AuGaO3 (space group C2/c) was studied in DFT-PBEsol, where its volume equals 12.0 Å³/atom.
zirconium titanium oxide (ZrTi3O8) (space group Immm, orthorhombic) (+1% biaxial strain in the (001) plane) was studied in GFN1-xTB (tight binding) (remark: doubtful), where its mean electron mass equals 1.55 m_e.
Within DFT (LDA), CaCdZn10 intermetallic (space group P6/mmm, hexagonal) is found to have a volume of 15.0 Å³/atom.
Within MACE-MPA-0 (machine-learned potential), fluorite-type Sn2Pt is found to have a shear modulus (Hill average) of 23.66 GPa, a Young's modulus (Hill average) of 64.85 GPa, an elastic constant C11 of 132.1 GPa, an elastic constant C12 of 59.41 GPa and an elastic constant C44 of 17.63 GPa.
Within TASK, ScVAs2Br2 (space group Pm) (+0.5% uniaxial strain along [010]) is found to have a theoretical band gap of 0.92 eV.
Mg6S5Se (space group P3m1, trigonal) (+1% biaxial strain in the (10-10) plane) was studied in DFT (LDA), where its mean electron mass equals 0.22 m_e.
Within DFT (LDA), lanthanum indium bismuth arsenide (LaIn2Bi2As) (space group P-6m2, hexagonal) (at 1 GPa) (remark: doubtful) is found to have a density of states within about 0.2 eV of the Fermi level of 0.151 states/eV per atom.
Within PBE0@PBE, a sheet of AlBP2 is found to have a theoretical smallest direct gap of 3.139 eV.
Within DFT-PBEsol, titanium vanadium silicide (TiVSi4) (space group F222, orthorhombic) (+2% biaxial strain in the (100) plane) is found to have a density of states within about 0.2 eV of the Fermi level of 0.367 states/eV per atom, an energy relative to the unstrained cell of 13.07 meV/atom and a mean in-plane stress, positive in tension of 7.511 GPa.
Within revPBE, a 2D form of carbon (C) (+1% uniaxial strain in its plane, at right angles to a shortest lattice vector) (remark: doubtful: the k-mesh, or the interpolation on it, may be too coarse) is found to have an energy relative to the unstrained cell of 1.864 meV/atom and a uniaxial stress, positive in tension of 3.055 N/m.
Within DFT-PBE, magnesium lead sulfide (MgPbS2) (space group R3m, rhombohedral) is found to have a theoretical band gap of 1.32 eV.
Within DFT-PBE, SnGeHf2O8 (space group Cmm2, orthorhombic) (at 8 GPa) is found to have a hole mass (harmonic mean over directions) of 1.853 m_e.